First-principles data

Nowotny–Juza LiZnAs by LDA → cell volume per atom 16.4 Å^3/atom
HfTiO4 (space group C2/m) by PBE+U → calculated band gap E_g 3.15 eV [observed: HfTiO4 (orthorhombic, Pbcn): optical gap = 3.42 eV (film, annealed, indirect allowed transition, XPS Hf:Ti 0.38:0.62, optical absorption)]
TaNbRu5Co (space group Immm), Zr substituting for Nb, 1 in 4 by r²SCAN → electronic DOS in a window of about ±0.4 eV centered on the Fermi energy 1.089 states/eV per atom
Ta2Nb2As4Sb3P (space group No. 8) by PET-OMat-S (machine-learned potential) → ΔH_f -0.31 eV atom⁻¹
Pd-Fe compound PdFe3 (space group No. 225), (110) face, 4.1 Å film by MEAM (force field) → surface energy 1.69 J m⁻²
copper chromium tin sulfide (CuCrSnS4) (space group No. 74) by PBEsol+U → maximum spin magnetic moment on a single atom 3.114 Bohr magnetons
Zn2SSe (space group No. 115), neutral S-site vacancy (V(S)), 32-atom cell, from the pure elements by SevenNet-0 (machine-learned potential) → formation energy 3.74 eV
CsCl-type NiAl, (110) face, 8.1 Å film by PET-OMat-S (machine-learned potential) → surface energy 1.55 J m⁻²
Nb-W-Mo compound NbW2Mo (space group No. 10), substitutional Hf on the Nb site (Hf(Nb)), under +1% of biaxial strain in the (001) plane (on the ordered crystal's own axes), 25% Hf by r2SCAN+rVV10 → electronic DOS in a window of about ±0.4 eV centered on the Fermi energy 0.460 states/eV per atom
lead tin selenide (PbSnSe2) (space group No. 166), substitutional Ga on the Sn site (Ga(Sn)), 1 in 7 by MACE-MPA-0 (machine-learned potential) → ΔE_sub 0.34 eV
MoSiC2 (space group No. 186) by GGA-PBE → electronic DOS in a window of about ±0.4 eV centered on the Fermi energy 0.450 states/eV per atom
ZrSn2S3Se3 (space group No. 8), 2D slab, 2 layers by GLLB-SC → calculated smallest valence-to-conduction band gap at the same k-point 1.483 eV